GaAsO4 (P2_1/c, no. 14) / r2SCAN+rVV10 with independent particles and HSE06's gap, at 589 nm / double refraction at 589 nm (if that is longer than the direct-gap wavelength): 0.066 / sub-direct-gap refractive index n(589 nm): 2.00